compound  symmetry  system  method  calculated band gap Eg [eV]
MgCdZnO3  P3m1  +1.5% uniaxial strain along [1-100], other dimensions held  DD-r²SCANH  2.27
Zn5S4Se  Imm2  -  N12  2.08